First-principles data

Within r²SCAN, Si substituting for Sb (next to 4 In) in In3Ga3As4Sb2 (Pmm2) (1 in 4) is found to have a calculated gap between filled and empty levels of 0.000 eV. As2 In6 N1 P3 (Pm) was studied in HSE06, where its calculated gap between filled and empty levels equals 0.052 eV. Within HISS, a Bi dopant on a Mg site in orthorhombic MgGeN₂ (Pna2₁) (12.5% Bi) is found to have a calculated gap between filled and empty levels of 1.520 eV, a net spin moment of the cell of 1 μB and a largest spin moment on one atom of 0.199 μB. A Li dopant on a Ge site in chalcopyrite CdGeAs₂ (I4̄2d) (25% Li) was studied in WC, where its calculated gap between filled and empty levels equals 0.000 eV. Within BEEF-vdW, Sb substituting for Te (site 2 of 5) in Cd3Hg2Te5 (Cm) (1 in 15) is found to have a calculated gap between filled and empty levels of 0.000 eV. A neutral Ag-on-Se antisite defect in Ag2 Ba2 F2 Se1 Te1 (P4mm) (32-atom cell) was studied in AM05, where its calculated gap between filled and empty levels equals 0.000 eV. Within vdW-DF-cx, a neutral vacancy on the Se sublattice (site 3 of 3) in Hf1 Pt4 S4 Se6 (C2/m) (30-atom cell) is found to have a calculated gap between filled and empty levels of 0.104 eV. A neutral vacancy on the Sb sublattice (site 4 of 7) in Al1 Ga5 In1 Sb7 (Cm) (28-atom cell) was studied in optB88-vdW, where its calculated gap between filled and empty levels equals 0.000 eV. N substituting for P (site 3 of 4) in In7P4As2Sb (Cm) (1 in 12) was studied in HSE06, where its calculated gap between filled and empty levels equals 0.000 eV. A neutral Cu interstitial in Cu1 O4 S1 (Pnma) (48-atom cell) was studied in HSE12s (remark: not the ground state), where its calculated gap between filled and empty levels equals 0.066 eV, its net spin moment of the cell equals 7 μB and its largest spin moment on one atom equals 0.866 μB. A Rh dopant on a vanadium site in Lu1 O4 V1 (C2/c) (1 in 4) was studied in PBEsol, where its calculated gap between filled and empty levels equals 0.062 eV. Within SCAN+rVV10, a neutral vacancy on the Mo sublattice (site 3 of 3) in Mo3 S2 Se6 W1 (Pm) (24-atom cell) (remark: doubtful: the cell, or its vacuum, may be too small for this result) is found to have a calculated gap between filled and empty levels of 0.118 eV.